Al5W (P6_322, No. 182), Na_W, 1 out of 8 | OFR2 (remark: doubtful: it includes the strain energy of another functional's geometry) | substitution energy 3.0 eV
Ba2CaIn2Sb4 (C2/m), (010) surface, 5.1 Å film | HSE06 hybrid DFT (remark: doubtful: this k-mesh is coarse for a metal) | ionization energy 3.6 eV
Pt2Ta2ZrSe10 (P-3m1, No. 164), V_Pt^×, 45-atom host supercell | r²SCAN+D3(BJ) | mean radial displacement of the defect's first coordination shell (positive outward) -0.185 angstrom | largest host-atom relaxation distance 0.541 angstrom
MoTa4SSe9 (Cm, No. 8), Sb_Se (site 9 of 9), 1 out of 27 | PET-OMat-S (machine-learned potential) (remark: doubtful: it includes the strain energy of another functional's geometry) | substitution energy 1.4 eV
Co5Hf2B4 (Fmmm, No. 69), Mn_Co (site 1 of 3), 1 out of 15 | r2SCAN meta-GGA | substitution energy 0.6 eV
SnZr8, (110) film, around 14 Å thick, {100} surface in the parent cubic setting | HSEsol | computed band-gap energy 0.0 eV
full-Heusler GaMnCo2, Fe_Co, 1 out of 16 | r2SCAN meta-GGA | lattice constant a 5.702 angstrom | mean distance between the dopant and its 8 nearest neighbours 2.532 angstrom | atomic volume change ΔΩ/Ω_0 1.320 %
AlGa3N2As2 (Pm, No. 6), Al_As^× (next to 1 Al and 3 Ga), 32-atom supercell, referenced to the pure elements | DFT (PBEsol) | E_form 1.1 eV
Cu6Pd6Ca (C2/m, No. 12), Pd_Cu^× (site 2 of 2), 26-atom host supercell | HSE06 hybrid DFT (remark: doubtful: the average over energy may be far from the value at the Fermi level itself, and can even change the other way) | DOS within ~0.4 eV of E_F 0.228 states/eV per atom
TaRh3 (P63/mmc), (0001) surface, 11.0 Å film | optB88-vdW | workfunction 5.1 eV
WTi2 (P2_1/m, No. 11), (010)-oriented surface, slab thickness = 11.2 Å | DFT (PBEsol) | DOS within ~0.2 eV of E_F 1.331 states/eV per atom
GaPd14V (P4/mmm, No. 123), Vac_Pd^× (site 2 of 5), 32-atom supercell, referenced to the pure elements | r²SCAN+D3(BJ)-ATM | E_form 1.2 eV
Sc3NiGa3Ge2 (P-62m) | SevenNet-0 (machine-learned potential) | bulk modulus 92 GPa
α-ReCsO4 (I4_1/amd, No. 141), (001)-oriented surface, slab thickness = 7.3 Å | r2SCAN meta-GGA | ionization energy 7.6 eV
CuThPO (P4/nmm, No. 129), (100)-oriented surface, slab thickness = 3.9 Å | HSEsol | ionization energy 4.2 eV
YSi2 (P6/mmm), (10-11) surface, 10.4 Å film | r²SCAN+SOC | workfunction 4.0 eV; vs lab value: YSi2 (phase not stated): work function 3.26 eV
Sr3Sc2O6 (I4/mmm), K substituting for Sr (8-fold site), 1 in 9 | HSE06 hybrid DFT (remark: doubtful: a hybrid seldom loses a moment, so this one has probably kept a false state from its start) | computed widest gap in the density of states around E_F 4.064 eV | computed occupied-unoccupied gap 0.000 eV | net magnetic moment of the simulation cell (spin only) 0.000 μB | maximum site-projected spin moment 0.000 μB
Rh4PtAl5 (P4/mmm) | PET-OMat-S (machine-learned potential) | ΔH_f -1.0 eV atom⁻¹
VOF (P4_12_12, No. 92), (001)-oriented surface, slab thickness = 6.1 Å | HSE06 hybrid DFT | maximum site-projected spin moment 1.632 μB
Ru9Zn7Sb8 (Fm-3m), As substituting for Sb (4-fold site), 1 in 8 | DFT (PBEsol) | substitution energy 0.0 eV
BiPd5Se (P4/mmm, No. 123), Ge_Bi, 1 out of 4 | r2SCAN meta-GGA | lattice constant a 4.183 angstrom | c-axis length 6.864 angstrom | mean distance between the dopant and its 12 nearest neighbours 2.807 angstrom | atomic volume change ΔΩ/Ω_0 -2.024 %
CuRh2Ge (Fm-3m, No. 225), Fe_Rh, 1 out of 16 | PET-OMat-S (machine-learned potential) | substitution energy 1.0 eV
Y2Cu2O2SeS (Imma) | MACE-MPA-0+D3(BJ) (machine-learned potential) | transverse wave speed c_T in a polycrystalline solid 2.369 km/s | Θ_D (elastic) 316.9 K
In8Te2Se3S3 (Cm, No. 8), sheet, 1L | HSE06+D3(BJ) | computed direct gap E_g,dir 1.976 eV | directional harmonic mean hole mass ⟨1/m_h*⟩⁻¹ 0.268 mₑ